## RbY(SeO₃)₂ (Pnma)
DFT (r2SCAN) results
electron occupation of the 4p subshell per rubidium atom: 6.0
centre of gravity of the occupied Rb 4p states with respect to the top of the valence band: -8.62 eV
electron occupation of the 4d subshell per yttrium atom: 1.2
centre of gravity of the occupied Y 4d states with respect to the top of the valence band: -3.20 eV
electron occupation of the 4p subshell per selenium atom: 2.1
centre of gravity of the occupied Se 4p states with respect to the top of the valence band: -4.72 eV

## Au₉ZnIn₂ (P-1)
DFT (r2SCAN) results
electron occupation of the 5p subshell per indium atom: 2.4
DOS-weighted average of E − EF over occupied In 5p states: -3.96 eV

## SrMg₈Ag₄ (I4/mmm)
DFT (r2SCAN) results
electron occupation of the 4d subshell per silver atom: 9.9
DOS-weighted average of E − EF over occupied Ag 4d states: -5.21 eV

## C12H8O14Sr2 (P-1)
r²SCAN+rVV10 results
electron occupation of the 1s subshell per hydrogen atom: 0.4
centre of gravity of the occupied H 1s states with respect to the top of the valence band: -6.58 eV
electron occupation of the 2p subshell per carbon atom: 2.2
centre of gravity of the occupied C 2p states with respect to the top of the valence band: -5.31 eV
electron occupation of the 2p subshell per oxygen atom: 4.8
centre of gravity of the occupied O 2p states with respect to the top of the valence band: -3.37 eV

## C₁₂H₁₄I₂N₂Zn (C2/c)
r²SCAN+rVV10 results
electron occupation of the 2p subshell per carbon atom: 2.9
centre of gravity of the occupied C 2p states with respect to the top of the valence band: -4.36 eV
electron occupation of the 5p subshell per iodine atom: 5.6
centre of gravity of the occupied I 5p states with respect to the top of the valence band: -0.92 eV

## CaCuF₄ (I4₁/a)
r²SCAN+U results
electron occupation of the 3d subshell per copper atom: 9.1
centre of gravity of the occupied Cu 3d states with respect to the top of the valence band: -2.16 eV
electron occupation of the 2p subshell per fluorine atom: 5.8
centre of gravity of the occupied F 2p states with respect to the top of the valence band: -1.86 eV

## Fr₂NpO₃ (Cmc2₁)
r²SCAN+U results
electron occupation of the 6d subshell per neptunium atom: 1.7
centre of gravity of the occupied Np 6d states with respect to the top of the valence band: -3.64 eV
electron occupation of the 5f subshell per neptunium atom: 3.7
centre of gravity of the occupied Np 5f states with respect to the top of the valence band: -1.47 eV
electron occupation of the 2p subshell per oxygen atom: 4.9
centre of gravity of the occupied O 2p states with respect to the top of the valence band: -3.01 eV

## Tl₂ReBr₆ (Fm-3m)
r²SCAN+rVV10 results
electron occupation of the 6s subshell per thallium atom: 2.0
centre of gravity of the occupied Tl 6s states with respect to the top of the valence band: -4.05 eV
electron occupation of the 6p subshell per thallium atom: 0.8
electron occupation of the 5d subshell per rhenium atom: 5.2
centre of gravity of the occupied Re 5d states with respect to the top of the valence band: -2.86 eV
electron occupation of the 4p subshell per bromine atom: 5.3

## Ba₃Sc₂O₅S (P4/mmm)
DFT (r2SCAN) results
electron occupation of the 5p subshell per barium atom: 5.9
centre of gravity of the occupied Ba 5p states with respect to the top of the valence band: -11.55 eV
electron occupation of the 3d subshell per scandium atom: 1.3
centre of gravity of the occupied Sc 3d states with respect to the top of the valence band: -2.86 eV
electron occupation of the 2p subshell per oxygen atom: 5.2
centre of gravity of the occupied O 2p states with respect to the top of the valence band: -2.36 eV

## Sn(SO₄)₂·2H₂O (P2₁/c)
r²SCAN+rVV10 results
electron occupation of the 5s subshell per tin atom: 0.6
centre of gravity of the occupied Sn 5s states with respect to the top of the valence band: -8.63 eV
electron occupation of the 5p subshell per tin atom: 1.0
centre of gravity of the occupied Sn 5p states with respect to the top of the valence band: -6.15 eV
electron occupation of the 1s subshell per hydrogen atom: 0.4
centre of gravity of the occupied H 1s states with respect to the top of the valence band: -7.31 eV

## YTiIr (P4/nmm)
DFT (r2SCAN) results
electron occupation of the 4d subshell per yttrium atom: 2.0
DOS-weighted average of E − EF over occupied Y 4d states: -1.92 eV
electron occupation of the 3d subshell per titanium atom: 2.9
DOS-weighted average of E − EF over occupied Ti 3d states: -2.17 eV
electron occupation of the 5d subshell per iridium atom: 8.0
DOS-weighted average of E − EF over occupied Ir 5d states: -3.11 eV

## AgPdSbTe3 (Pnma)
r²SCAN+rVV10 results
electron occupation of the 4d subshell per silver atom: 9.8
DOS-weighted average of E − EF over occupied Ag 4d states: -4.89 eV
electron occupation of the 4d subshell per palladium atom: 9.2
DOS-weighted average of E − EF over occupied Pd 4d states: -3.71 eV
electron occupation of the 5s subshell per antimony atom: 1.9
DOS-weighted average of E − EF over occupied Sb 5s states: -9.20 eV

## Sc₆GaSb₂ (P-62m)
DFT (r2SCAN) results
electron occupation of the 5s subshell per antimony atom: 1.6
DOS-weighted average of E − EF over occupied Sb 5s states: -10.24 eV
electron occupation of the 5p subshell per antimony atom: 4.1
DOS-weighted average of E − EF over occupied Sb 5p states: -3.47 eV

## K₂LiInP₂ (Cmce)
DFT (r2SCAN) results
electron occupation of the 3p subshell per potassium atom: 6.0
centre of gravity of the occupied K 3p states with respect to the top of the valence band: -14.52 eV
electron occupation of the 5s subshell per indium atom: 1.0
centre of gravity of the occupied In 5s states with respect to the top of the valence band: -5.87 eV
electron occupation of the 5p subshell per indium atom: 1.9
electron occupation of the 3p subshell per phosphorus atom: 4.4

## Mg2SnN (P63/mmc)
DFT (r2SCAN) results
electron occupation of the 5s subshell per tin atom: 1.7
DOS-weighted average of E − EF over occupied Sn 5s states: -6.73 eV
electron occupation of the 5p subshell per tin atom: 2.9
DOS-weighted average of E − EF over occupied Sn 5p states: -2.64 eV
electron occupation of the 2p subshell per nitrogen atom: 5.1
DOS-weighted average of E − EF over occupied N 2p states: -2.43 eV

## Sr2IrC (I-42d)
DFT (r2SCAN) results
electron occupation of the 5d subshell per iridium atom: 8.0
DOS-weighted average of E − EF over occupied Ir 5d states: -2.69 eV
electron occupation of the 2p subshell per carbon atom: 3.6
DOS-weighted average of E − EF over occupied C 2p states: -3.30 eV

## Zr₄NbPd₃ (P4/mmm)
DFT (r2SCAN) results
electron occupation of the 4d subshell per zirconium atom: 3.0
DOS-weighted average of E − EF over occupied Zr 4d states: -2.07 eV
electron occupation of the 4d subshell per niobium atom: 4.4
DOS-weighted average of E − EF over occupied Nb 4d states: -1.29 eV
electron occupation of the 4d subshell per palladium atom: 9.2
DOS-weighted average of E − EF over occupied Pd 4d states: -3.88 eV

## FePt2Al4 (R-3m)
DFT (r2SCAN) results
electron occupation of the 3d subshell per iron atom: 6.9
DOS-weighted average of E − EF over occupied Fe 3d states: -2.27 eV
electron occupation of the 5d subshell per platinum atom: 9.0
DOS-weighted average of E − EF over occupied Pt 5d states: -4.67 eV
electron occupation of the 3p subshell per aluminum atom: 2.2
DOS-weighted average of E − EF over occupied Al 3p states: -4.28 eV

## Pt₈In₂P (P4/mmm)
DFT (r2SCAN) results
electron occupation of the 3p subshell per phosphorus atom: 3.5
DOS-weighted average of E − EF over occupied P 3p states: -6.18 eV

## YCuGa₅ (P4/mmm)
DFT (r2SCAN) results
electron occupation of the 4p subshell per gallium atom: 2.0
DOS-weighted average of E − EF over occupied Ga 4p states: -3.73 eV

## CuAs₄S₃Cl (Pbcm)
r²SCAN+rVV10 results
electron occupation of the 3d subshell per copper atom: 9.7
centre of gravity of the occupied Cu 3d states with respect to the top of the valence band: -1.24 eV
electron occupation of the 4s subshell per arsenic atom: 1.8
centre of gravity of the occupied As 4s states with respect to the top of the valence band: -10.23 eV
electron occupation of the 4p subshell per arsenic atom: 3.0
electron occupation of the 3p subshell per sulfur atom: 4.4

## Cu₂ZnAl (P4/mmm)
DFT (r2SCAN) results
electron occupation of the 3d subshell per copper atom: 9.8
DOS-weighted average of E − EF over occupied Cu 3d states: -3.99 eV
electron occupation of the 3d subshell per zinc atom: 10
DOS-weighted average of E − EF over occupied Zn 3d states: -7.97 eV
electron occupation of the 3p subshell per aluminum atom: 2.8
DOS-weighted average of E − EF over occupied Al 3p states: -4.57 eV

## CeB₆ (Pm-3m)
DFT (r2SCAN) results
electron occupation of the 5d subshell per cerium atom: 1.6
DOS-weighted average of E − EF over occupied Ce 5d states: -4.80 eV
electron occupation of the 4f subshell per cerium atom: 1.3
DOS-weighted average of E − EF over occupied Ce 4f states: -0.48 eV
electron occupation of the 2p subshell per boron atom: 2.4
DOS-weighted average of E − EF over occupied B 2p states: -5.77 eV

## T′-Pr2CuO4 (I4/mmm)
r²SCAN+U results
electron occupation of the 5d subshell per praseodymium atom: 1.3
centre of gravity of the occupied Pr 5d states with respect to the top of the valence band: -2.15 eV
electron occupation of the 3d subshell per copper atom: 9.3
centre of gravity of the occupied Cu 3d states with respect to the top of the valence band: -3.87 eV
electron occupation of the 2p subshell per oxygen atom: 4.9
centre of gravity of the occupied O 2p states with respect to the top of the valence band: -1.68 eV